Calculated properties

Compound  Case  Functional  Remark  Result
polar o-phase (Pca21) HfO₂ (001) film with 6 layers of metal ions and vacuum on both sides  polar axis c, 1×2 cell, with 2 × (OH⁻ added on the positive face and H⁺ added on the negative face), doped with 1 Ca for Hf and 1 O vacancy per 52 Å² cell, dopants in the outermost cation layer at the polarization's negative face  r²SCAN on r²SCAN+rVV10 geometries  not checked against measurements  doping energy per Ca atom, rock-salt CaO source and m-HfO₂ sink -1.048 eV per Ca
pristine Rh(111)  band of the symmetric Rh-C stretch of CH3 bonded to two Rh (one mode per cell) at the reacting site after the step AlMe3 → AlMe2* + Me*, 1.0 nm² cell  rev-vdW-DF2  such values missed their lab check in r2SCAN+rVV10; the product may have lower forms  harmonic vibrational frequency 428 cm^-1